First-principles data

| formula | symmetry | system | functional | remark | result |
|---|---|---|---|---|---|
| Ge4H | - | sheet, with Cl for the outermost H | PBEsol | - | mean NN distance 2.334 Å; thickness excluding van der Waals radii 14.87 Å; nearest-neighbour distance from a substitution site to the rest of the slab 2.156 Å |
| TiZrC2 | P4/mmm | (110) surface, 20.5 Å film | PBE | - | mean NN distance 2.229 Å; separation of the film's two opposite outermost atomic planes 18.27 Å; closest atom–atom distance 2.074 Å |
| WSiC2 | P3m1 | (11-20) facet, 9.3 Å thick | PBEsol | - | mean NN distance 1.897 Å; separation of the film's two opposite outermost atomic planes 7.947 Å; closest atom–atom distance 1.812 Å |
| alpha-MoSi2 | I4/mmm | (001) surface, 3.9 Å film | PBEsol | - | mean NN distance 2.483 Å; separation of the film's two opposite outermost atomic planes 2.440 Å; closest atom–atom distance 2.440 Å |
| BiSbI6 | - | freestanding sheet | PBEsol | - | mean NN distance 3.021 Å; thickness excluding van der Waals radii 3.571 Å; unit-cell parameter a 7.507 Å; average distance from Bi to its 6 nearest neighbors 3.071 Å; average distance from Sb to its 6 nearest neighbors 3.014 Å |
| InAlAsSb | P3m1 | (11-20) facet, 4.3 Å thick | PBEsol | - | mean NN distance 2.511 Å; separation of the film's two opposite outermost atomic planes 2.811 Å; closest atom–atom distance 2.421 Å |
| TaNiSi2 | Pmn21 | (100) surface, 4.1 Å film | PBE | - | mean NN distance 2.357 Å; separation of the film's two opposite outermost atomic planes 2.341 Å; closest atom–atom distance 2.278 Å |
| MoN | P6_3/mmc | (10-10) facet, 12.4 Å thick | PBE | - | mean NN distance 2.132 Å; separation of the film's two opposite outermost atomic planes 11.32 Å; closest atom–atom distance 2.096 Å |
| ScAuGe | F-43m | (110) facet, 4.4 Å thick | PBE | - | mean NN distance 2.657 Å; separation of the film's two opposite outermost atomic planes 2.534 Å; closest atom–atom distance 2.608 Å |
| TiMo | Cmmm | (100) surface, 7.9 Å film | PBE | - | mean NN distance 2.601 Å; separation of the film's two opposite outermost atomic planes 6.224 Å; closest atom–atom distance 2.551 Å |
| Zr2GaBi | Amm2 | (010) facet, 3.9 Å thick | PBEsol | - | mean NN distance 2.776 Å; separation of the film's two opposite outermost atomic planes 3.321 Å; closest atom–atom distance 2.642 Å |
| ordered Hf0.5Zr0.5S2 | P2_1/m | (010) facet, 5.6 Å thick | PBEsol | - | mean NN distance 2.477 Å; separation of the film's two opposite outermost atomic planes 4.321 Å; closest atom–atom distance 2.409 Å |
| CrCo2 | I4/mmm | (001) facet, 10.3 Å thick | PBEsol | doubtful | mean NN distance 2.391 Å; separation of the film's two opposite outermost atomic planes 8.445 Å; closest atom–atom distance 2.371 Å |
| PbSi7 | R3m | (11-20) facet, 3.9 Å thick | PBEsol | - | mean NN distance 2.382 Å; separation of the film's two opposite outermost atomic planes 2.965 Å; closest atom–atom distance 2.283 Å |
| NaCl-type ThSb | - | (001) facet, 9.4 Å thick | r²SCAN | - | mean NN distance 3.103 Å; separation of the film's two opposite outermost atomic planes 6.747 Å; closest atom–atom distance 3.004 Å |
| ordered Ga1.5Al0.5S3 | Cm | (010) facet, 7.3 Å thick | PBE | - | mean NN distance 2.258 Å; separation of the film's two opposite outermost atomic planes 6.135 Å; closest atom–atom distance 2.190 Å |
| LaY3O6 | P3m1 | (11-20) facet, 5.6 Å thick | r²SCAN | - | mean NN distance 2.192 Å; separation of the film's two opposite outermost atomic planes 4.435 Å; closest atom–atom distance 2.044 Å |
| ZrTe5 | Cmcm | freestanding sheet, 1 monolayer | PBE+D3(BJ) | - | mean NN distance 2.890 Å; thickness excluding van der Waals radii 5.261 Å; unit-cell parameter a 3.989 Å; unit-cell edge length b 13.55 Å |
| zinc-blende GaP | F-43m | (110) facet, 3.9 Å thick | PBE | - | mean NN distance 2.308 Å; separation of the film's two opposite outermost atomic planes 2.350 Å; closest atom–atom distance 2.308 Å |
| SnSi2C3 | Imm2 | (100) surface, 4.9 Å film | PBE | - | mean NN distance 1.870 Å; separation of the film's two opposite outermost atomic planes 3.615 Å; closest atom–atom distance 1.779 Å |
| K2NaCl3 | P-3m1 | (11-20) facet, 6.5 Å thick | PBE | - | mean NN distance 2.947 Å; separation of the film's two opposite outermost atomic planes 4.546 Å; closest atom–atom distance 2.773 Å |
| ZrMoIr2Si2 | Pmc2_1 | (010) facet, 14.5 Å thick | PBEsol | - | mean NN distance 2.465 Å; separation of the film's two opposite outermost atomic planes 13.16 Å; closest atom–atom distance 2.329 Å |
| TiMoSi4 | F222 | (110) facet, 8.2 Å thick | PBE | - | mean NN distance 2.489 Å; separation of the film's two opposite outermost atomic planes 7.332 Å; closest atom–atom distance 2.425 Å |
| TaNbSeSTe2 | - | freestanding sheet | PBE | - | mean NN distance 2.589 Å; thickness excluding van der Waals radii 4.024 Å; unit-cell parameter a 6.996 Å; unit-cell edge length b 7.043 Å; average distance from Se to its 3 nearest neighbors 2.607 Å; average distance from S to its 3 nearest neighbors 2.448 Å |